Computed values

r²SCAN gives CrTiVTe4 (Cm) an elastic tensor component C46 of 10.4 GPa.